Calculated properties

## amorphous InGaZnO4, O atom (neighbours Ga at 1.86 Å (which has 4 O), In at 2.15 Å (6 O), In at 2.16 Å (5 O); 2.57 Å from the defect) at interstitial H (charge -1; as H on metal; nearest metals Zn at 1.7 Å, Ga at 1.7 Å, Ga at 3.1 Å, In at 3.4 Å and In at 3.4 Å)
HSE06 ΔSCF on r²SCAN geometries results
remark: not checked against measurements; a learned potential made the glass; usually not the lowest form at this charge; includes a lasting rearrangement of the glass; without the cell's charged background, about 0.2 eV higher per unit of positive charge
O 1s chemical shift in binding energy, referenced to the average of all O sites in the defect-free film: -0.41 eV